First-principles data

SCAN0 gives SrRuP2O8 [C2/m] a calculated gap between the highest occupied and lowest unoccupied levels of 3.316 eV and a maximum local spin moment of 1.609 Bohr magnetons.